First-principles data

With DFT-HSE06, we obtain for a defect pair of a N atom occupying an O lattice site and a Sr atom occupying a Hf lattice site (NO–SrHf) in HfO2 (space group Pca21, No. 29) (charge 0, spin 1/2, on the O site with 3 Hf at a mean 2.10 Å, about C1 symmetry, nucleus: Hf with 7 O at 1.99 to 2.66 Å and 1 N at 2.17 Å, 2.17 Å from the atom with the most spin) (remark: the electron may be partly the host's own; the isotropic part lacks core polarization) a ¹⁷⁷Hf principal hyperfine coupling constant (smallest in magnitude) of -13.9 MHz, a ¹⁷⁷Hf A-tensor eigenvalue of intermediate magnitude of -16.1 MHz and a hafnium-177 hyperfine interaction tensor eigenvalue farthest from zero of -17.4 MHz.

Calculations on rutile GeO2 (P42/mnm) doped with Mo on 6.25% of the Ge sites (2.2×10²¹ cm⁻³) (periodically repeated neutral dopants, lattice constants fixed at the undoped r2SCAN values, no SOC) with HSE06 on r2SCAN geometries (remark: not checked against measurements) yield a calculated mean position of the lowest impurity band in the majority spin channel within the gap above E_VBM of 1.01 eV, a calculated low-energy edge of the first majority-channel impurity band in the forbidden gap, referenced to the valence band edge of 0.89 eV, a calculated majority-spin lowest impurity band in the gap, top above the valence band maximum of 1.08 eV, a lowest in-gap impurity-band filling (majority spin) of 100 %, a Mo character of the lowest majority spin in-gap impurity band of 78 % and a Mo-neighbor share of the lowest majority-spin in-gap impurity band of 8 %.

Calculations on a vanadium atom occupying an Al lattice site in wurtzite AlN (space group P63mc, No. 186) (charge -1, spin 3/2, about C1 symmetry, nucleus: Al with 4 N at 1.83 to 1.91 Å, 3.11 Å from the atom with the most spin) with r2SCAN on HSE06 geometries (remark: the isotropic part lacks core polarization) yield an a_iso(²⁷Al) of 6.22 MHz and a ²⁷Al anisotropic hyperfine constant b (A∥ = a + 2b) of -0.56 MHz.

With r2SCAN with a full core hole, we obtain for an O atom (neighbours Ga at 1.77 Å (which has 4 O), Zn at 1.93 Å (4 O), Zn at 2.06 Å (4 O)) in a-GaZnO (Ga:Zn = 1:1) (defect-free, melt-quenched sample 2, broadened by 1 eV, energy scale aligned to the experimental peak of ZnO) (remark: such values missed their lab check; a learned potential made the glass) a leading-edge position of the O K-edge XAS at σ_abs = 0.25 Mb of 531.81 eV, an O K-edge absorption centroid position in the 528–548 eV window of 538.75 eV, an O K-edge XAS peak position (1st of 5 peaks) of 534.0 eV, an absorption peak position E_peak at the O K edge (peak 2 of 5) of 535.6 eV, a position of the 3rd of 5 oxygen K-edge X-ray absorption peaks of 536.9 eV and a position of the 4th of 5 absorption peaks at the O K edge of 539.1 eV.

With r2SCAN ΔSCF on HSE06 geometries, we obtain for a C atom (bonded to 3 Si at 1.78 to 1.79 Å; 1.9 Å from the defect's centre; 6.4 Å into the 4H-SiC from the interface at the Si face (0001) of 4H-SiC) at a Si vacancy (charge -2; 5.8 Å into the 4H-SiC from the interface at the Si face (0001) of 4H-SiC) in a stack of SiO2/4H-SiC (polar faces) (remark: atoms' shifts narrowly missed their lab check; one small model of the interface) a ΔE_B(C 1s) relative to the mean E_B inside the 4H-SiC without the defect of -2.65 eV.

Calculations on a Cu atom occupying a Ge lattice site (CuGe) in rutile GeO2 (space group P42/mnm, No. 136) (charge 0, spin 3/2, about Cs symmetry, nucleus: O with 2 Ge at 1.82 to 1.87 Å and 1 Cu at 1.94 Å, 1.94 Å from the atom with the most spin) with DFT-HSE06 yield a principal component of A(¹⁷O) with the smallest absolute value of -12.5 MHz, a ¹⁷O HFC principal value A_ii (second largest in magnitude) of -13.3 MHz, a largest-magnitude principal value of the ¹⁷O hyperfine tensor of -35.7 MHz and a core correction A_1c to the ¹⁷O Fermi-contact hyperfine coupling of 6.09 MHz.

Calculations on a single adsorbed germanium atom on the uncovered (100) facet of c-TaN in its distorted geometry with RPBE (remark: the same calculation in r2SCAN+rVV10 missed its lab check on barriers; a soft, vacancy-free slab, unlike the real crystal) yield a surface migration energy by the hopping mechanism, easiest direction of 0.843 eV.

With LAK with a full core hole on r2SCAN geometries, we obtain for an O atom (neighbours Ga at 1.93 Å (which has 4 O), Zn at 1.97 Å (4 O), Ga at 2.00 Å (4 O), In at 2.21 Å (5 O); 2.47 Å from the defect) at an O vacancy (charge +2; the missing O was bonded to 2 In, 1 Ga and 1 Zn; nearest metals Ga at 2.0 Å, In at 2.1 Å, Zn at 2.2 Å, In at 2.2 Å and In at 3.4 Å) in amorphous In-Ga-Zn oxide (In:Ga:Zn = 3:2:1) (1 eV broadening, energy scale calibrated to ZnO's measured peak) (remark: such values missed their lab check; a learned potential made the glass) a leading-edge position of the O K-edge XAS at σ_abs = 0.25 Mb of 532.92 eV, an O K-edge absorption centroid position in the 528–548 eV window of 538.38 eV and an O K-edge absorption peak energy (single peak) of 535.7 eV.

With DFT-HSE06, we obtain for a defect pair of a Ca atom occupying a Ga lattice site and an interstitial Li atom (Ca_Ga–Li_i) in hexagonal GaN (energetically preferred configuration in each charge state) (remark: not checked against measurements) an algebraically smallest eigenvalue of P_ij, the elastic dipole tensor, in the 0 charge state (positive if the crystal expands) of 16.5 eV, a second-largest principal component of the elastic dipole tensor for charge state 0 (positive if the defect expands the lattice) of 20.5 eV and a largest principal value of the elastic dipole tensor in charge state 0 (positive for lattice expansion) of 21.5 eV.

Calculations on an O vacancy with 2 neighboring O replaced by 2 N, near the a-SiO2/a-InGaZnO4 interface (in the amorphous SiO2, 1.6 Å away from interface 1) with DFT-HSE06 (remark: one site in one model) yield a net magnetic moment (spin only) in charge state +6 of 0.00 μ_B.

Calculations on a Ga atom (bonded to 5 O at 1.86 to 2.11 Å) in In-Ga-Zn oxide (amorphous, 1:2:1 metal atomic ratio) (quenched sample no. 7, free of defects) with LAK on r2SCAN geometries (remark: such values missed their lab check; a learned potential made the glass) yield a C_Q(⁷¹Ga) of -21.0 MHz.

With LDA on PBEsol geometries, we obtain for a random distribution of Ta on the Ir sublattice of Ir (space group Fm-3m, No. 225) (defect-to-lattice-site ratio 5.8:100) a N(E_F) of 0.85 states/(eV atom).